First-principles data

Formula, Symmetry, Case, Functional, Remark, Result
gas-phase reaction WCl3(NMe2)3 → WCl2(NMe2)3 + Cl, -, -, PBE0-D3(BJ), the functionals disagree widely, "bond dissociation enthalpy at 298 K 270.7 kJ/mol; ΔS(298 K, 1 bar) for the reaction 141 J/(mol K)"
amorphous In-Ga-Zn-O (In:Ga:Zn = 3:1:1), -, "In atom (neighbours O at 2.08, 2.12, 2.17, 2.17 and 2.18 Å; nearest metal In at 3.24 Å; 2.22 Å from the defect) at an O vacancy (charge +2; the missing O was bonded to 2 In and 1 Ga; nearest metals Ga at 1.9 Å, In at 2.2 Å, In at 2.2 Å, In at 3.4 Å and In at 3.8 Å)", HSE06 on r2SCAN geometries, "such values missed their lab check, which had only other elements; a learned potential made the glass; includes a lasting rearrangement of the glass", indium-115 quadrupolar coupling C_Q -124 MHz; EFG tensor asymmetry 0.47
post-reaction complex of the ligand exchange GaF3 + AlCl3 → GaClF2 + AlCl2F in the gas phase, -, singlet spin state, ωB97X-D3(BJ), -, d(Al–F) for the bond formed by the reaction 1.80 Å; Mayer bond index of the Al-F bond that the reaction creates 0.66
A15 Ta3Sb, -, r2SCAN lattice parameters and atomic positions, r2SCAN + SOC + Boltzmann transport with a constant mean free path, the same calculation in r2SCAN missed its lab check, "295 K ordinary Hall coeff. (low field, − for electrons, + for holes) 8.52 ×10⁻¹⁰ m³/C"
P63mc phase of GaN incorporating 2.7×10²¹ Mg atoms per cm³ in place of 6.25% of its Ga atoms, -, "neutral dopants on a regular lattice, r2SCAN cell of the dopant-free crystal, SOC off", LAK on r2SCAN geometries, not checked against measurements, theoretical host bandgap before doping 2.704 eV
dissociation of adsorbed H2 into 2 adsorbed H atoms on Rh(111) at an O precoverage of 7.9 nm⁻², -, simulation cell of 1.01 nm² in the surface plane, optB88-vdW//rev-vdW-DF2, "the same calculation in rev-vdW-DF2 missed its lab check on clean surfaces' barriers; the layer rearranges into a higher form than its reference, and a lower one may exist; the search may have missed a lower arrangement of the layer; getting through the layer probably has a higher barrier; it binds differently on the clean surface", "transition-state destabilization relative to the clean surface, both energies referenced to the gas (positive = less stable) 0.62 eV"
HfSiO4, "I4_1/amd, no. 141", "La dopant on a Hf site, charge -1, atom: Hf with 8 O at 2.10 to 2.38 Å, 3.6 Å from the defect", r2SCAN, -, QTAIM atomic charge of Hf in the ground state 2.73 e; change in Hf Bader charge relative to the perfect crystal -0.01 e
CH2CHCH2/Co(0001), -, simulation cell of 0.85 nm² in the surface plane, r2SCAN+rVV10//rev-vdW-DF2, not checked against measurements; its magnetic state may differ from rev-vdW-DF2's, "average formation energy per adsorbed species at 2.4 per square nanometre, relative to CH4 and H2 in the gas phase 2.15 eV; average formation energy per adsorbed species at 3.5 per square nanometre, relative to CH4 and H2 in the gas phase 2.14 eV; average formation energy per adsorbed species at 4.7 per square nanometre, relative to CH4 and H2 in the gas phase 2.81 eV; average formation energy per adsorbed species at 5.9 per square nanometre, relative to CH4 and H2 in the gas phase 3.14 eV"
a-Al2O3 (7.2 OH/nm²), -, "reaction OH* + FC6H4NH2 → C6H5FN* + H2O, lateral cell area: 1.11 nm²", r2SCAN+rVV10, one patch of a glass that a learned potential made; the slab has a lower form, H–O separation at the saddle point for the bond that forms 1.21 Å; Al–N separation at the saddle point for the bond that forms 2.00 Å; N–H separation at the saddle point for the bond that breaks 1.31 Å; Al–O separation at the saddle point for the bond that breaks 1.99 Å; TS imaginary frequency (lower bound) 974 cm-1; zero-point vibrational energy (ZPVE) correction to the transition-state energy vs separated reactants -0.05 eV
"CH3NH/RuSi(110) (CsCl-type, Ru/Si-terminated)", -, -, RPBE//rev-vdW-DF2, the same calculation in rev-vdW-DF2 missed its lab check, "reaction energy to form it from the gases CH4, NH3 and H2 1.35 eV"
MgZn2-type KAu2, -, r2SCAN lattice parameters and atomic positions, r2SCAN + SOC + Boltzmann transport with a constant mean free path, the same calculation in r2SCAN missed its lab check, apparent carrier concentration from the magnitude of the mean Hall coefficient at 295 K 2.96 ×10²² cm⁻³; μ_H/λ at 295 K (mean free path λ in nm) 1.01 cm²/(V s)
gas-phase dissociative electron attachment e⁻ + isoprene → CH3C(CH2)CCH2⁻ + H, -, "parent molecule: 2-methyl-1,3-butadiene", ωB97M-V//ωB97X-D3(BJ), not checked against measurements, thermodynamic threshold energy at 0 K 3.46 eV
"dissociative (e,2e) reaction of gas-phase Ge(O)H2 leading to neutral Ge(O)H and the H⁺ ion", -, -, ωB97M-V//ωB97X-D3(BJ), not checked against measurements, thermodynamic threshold energy at 0 K 16.32 eV
gaseous ReCl2, -, -, ωB97M(2)//PBE0-D3(BJ), -, energy of the quartet relative to the sextet 63.0 kJ/mol
amorphous HfO2 with 6.7 OH per nm², -, "H2 adsorbed on a full inhibitor layer of (dimethylamino)trimethylsilane (bound by SiMe3(NMe2) + H* → SiC3H9* + C2H7N; 2.5 per nm²), 1.19 nm² cell, gas at 10 Pa", transition-state theory on HSE06-D3(BJ)//r2SCAN+rVV10, r2SCAN+rVV10 missed its lab check on layers' densities and losses; one patch of a glass that a learned potential made, "log10 of the equilibrium fractional coverage by the intact molecule at 250 °C, ignoring reactions -7.5"
reactant complex of the gas-phase reaction Hf(N(CH3)2)3Cp + HOSiH2OSiH2OH → Hf(OSiH2OSiH2OH)(N(CH3)2)3 + CpH, -, singlet; path: proton relay through the neighboring OH; second reactant: a molecular model of a pair of neighbouring silanols; surface modeled: silica, ωB97X-D3(BJ), -, entropy change from the isolated reactants at 298 K and 1 bar -251.6 J/(mol K); r_N–Si (extra reactant–reactant bond) 1.96 Å; Mayer bond index of the additional N–Si bond joining the two reactants 0.61; Σq_Hirshfeld (atoms of reactant 1) 0.14 e
NaCl-type ScSb, -, -, r2SCAN + Boltzmann transport with electron-phonon scattering, "this method missed its lab check; without dispersion, so weakly bound layers or chains may lie too far apart", "phonon-limited electrical resistivity at 295 K 16.6 uOhm cm; phonon-limited electron mean free path at 295 K, calculated as ρλ divided by the phonon-limited resistivity 29.8 nm"
β-Si3N4(10-10) termination carrying 4.5 NH2 + 4.5 NH per nm², -, surface Si atom (bonded to 4 N; 2.9 Å below the surface's top heavy atom; one of 6 alike), HSE06 ΔSCF on r2SCAN+rVV10 geometries, "its lab check passed, but had no case like this", silicon 2p3/2 ionisation energy referred to the vacuum level and calibrated against one measured line 105.59 eV
otherwise H-saturated Ge(001)(2×1), -, "reaction Ge2H6(g) → GeH3* + GeH3* (dissociative adsorption) at the two atoms of one dimer (bare Ge and bare Ge), 2.56 nm² slab cell", transition-state theory on HSE06-D3(BJ)//r2SCAN+rVV10 with a ωB97M-V cluster correction, r2SCAN+rVV10 missed its lab check on barriers, log10 of the rate in s⁻¹ per unoccupied site for gas-phase reactant at 1 Torr crossing the barrier at 300 °C -2.8; log10 of the rate in s⁻¹ per unoccupied site for gas-phase reactant at 1 Torr crossing the barrier at 400 °C -2.2; log10 of the rate in s⁻¹ per unoccupied site for gas-phase reactant at 1 Torr crossing the barrier at 500 °C -1.6; log10 of the rate constant in s⁻¹ from the adsorbed state at 300 °C 2.8; log10 of the rate constant in s⁻¹ from the adsorbed state at 400 °C 4.3; log10 of the rate constant in s⁻¹ from the adsorbed state at 500 °C 5.3
Pd_Mo point defect in suspended monolayer 2H-MoSe2, -, -, HSE06, "such sites, shapes and spins missed their lab check", "net Bader charge of Pd in the -1 charge state 0.10 e; separation between the Pd atom and its closest neighbour, Se, for q = -2 2.42 Å; net Bader charge of Pd in the -2 charge state 0.10 e"
dissociation of adsorbed CH2CHO into adsorbed CHCHO and H on Cu(111), -, -, harmonic transition-state theory on rev-vdW-DF2, this method missed its lab check on barriers, "log10(k_1/s⁻¹), forward step, T = 200 °C 2.5; log10(k_1/s⁻¹), forward step, T = 300 °C 4.3; log10(k_1/s⁻¹), forward step, T = 400 °C 5.6; log₁₀(k_−1/s⁻¹), reverse step, per site with θ = 1 for each reacting adsorbate, T = 300 °C 6.9"
5-layer stack of H-MoTe2 in AbA BcB AbA BcB AbA stacking, -, "stacking listed bottom to top, anions in uppercase", HSE06-D3(BJ) on r2SCAN+rVV10 geometries, not checked against measurements, potential step ΔV (upper minus lower vacuum) 0.0 mV; vertical 2D polarization (up is positive) 0.000 pC/m
amorphous SiO2 with 4.1 OH per nm², -, "bis(ethylcyclopentadienyl)ruthenium adsorbed on a full inhibitor layer of butanoic acid (bound by nPrCOOH + OH* → C4H7O2* + H2O; 3.4 per nm²), less one molecule per cell,, 1.45 nm² cell, gas at 10 Pa", transition-state theory on HSE06-D3(BJ)//r2SCAN+rVV10, not checked against measurements; one patch of a glass that a learned potential made; the slab has a lower form; with estimated vibrations, "log10 of the equilibrium fractional coverage by the intact molecule at 250 °C, ignoring reactions -7.6"
the gas-phase reaction TiF3(OH) → TiF3 + OH, -, -, CCSD(T)//PBE0-D3(BJ), not checked against measurements, bond dissociation enthalpy at 298 K 446.0 kJ/mol
second transition state in the aqueous cleavage of the Si-Si bond of SiH-Si across the dimer of a nine-atom cage cut from Si(100) and capped with H (a cluster model of silicon) by water, -, "3 further explicit waters, in pure water, direct path with no adduct; at this point: 2 H transfers", ωB97M-V/SMD//B3LYP-D4, -, intrinsic atomic orbital partial charge on the central silicon atom 0.69 e; IAO partial charge of the leaving silicon atom -0.21 e
gaseous AlH3⁺, -, "doublet, cation of: aluminium trihydride", ωB97X-D3(BJ), -, shortest distance from the central aluminum atom to a ligand hydrogen atom 1.543 Å; largest Al–H separation between centre and ligand 1.670 Å; minimum H-Al-H angle 64 degrees; largest H–Al–H bond angle 148 degrees
amorphous InGaZnO4 of low density (5.53 g/cm³), -, "Ga atom (bonded to 4 O; 3.81 Å from the defect) at an O vacancy (charge 0; the missing O was bonded to 1 In, 1 Ga and 1 Zn; nearest metals Zn at 1.4 Å, Ga at 1.7 Å, In at 1.9 Å, Zn at 2.8 Å and Zn at 3.4 Å)", LAK on r2SCAN geometries, such values missed their lab check; a learned potential made the glass, C_Q (e²qQ/h) of ⁷¹Ga 19.4 MHz
one Fe atom on free-standing monolayer 1T-SnS2 with one S vacancy in the upper face, -, -, r2SCAN+rVV10, this method missed its lab check, "depth of the deepest binding site below the free-atom energy (positive if bound) 4.80 eV; saddle-point energy for passing through, measured from the free-atom limit -2.45 eV; ΔE at the most stable site vs. bulk Fe 0.09 eV; energy relative to bulk Fe at the transition state for passing through 2.44 eV; energy change from an adatom on the pristine sheet to the most stable site -1.14 eV; energy relative to an adatom on the pristine sheet at the transition state for passing through 1.21 eV"
amorphous In-Ga oxide (In:Ga = 1:5), -, "O atom (bonded to 3 Ga; 3.99 Å from the defect) at an O vacancy holding one H (charge +1; as H on metal; the missing O was bonded to 1 In and 2 Ga; nearest metals Ga at 1.8 Å, In at 2.2 Å, Ga at 2.3 Å, Ga at 3.4 Å and Ga at 3.7 Å)", r2SCAN, such values missed their lab check; a learned potential made the glass, ¹⁷O quadrupolar coupling constant C_Q 5.61 MHz; EFG tensor asymmetry 0.22
LaNi2Si2, I4/mmm, r2SCAN structure, PBEsol, -, mean Fermi velocity v_F 4.73 ×10⁵ m/s
gas-phase dissociative ionization e⁻ + Rh(allyl)(CO)3 → Rh(allyl)(CO)2⁺ + CO + 2 e⁻, -, -, B2GP-PLYP-D3(BJ)//ωB97X-D3(BJ), not checked against measurements, thermodynamic threshold energy at 0 K 8.76 eV
AlSb, F-43m, "interstitial Ni, neutral, 1e20 defects/cm³", PBEsol (partly with r2SCAN force constants) + T-matrix and Boltzmann transport, the same calculation in r2SCAN missed its lab check, κ_lat at 300 K with defect-induced IFC changes alone (defect mass set to zero) 26.7 W/m-K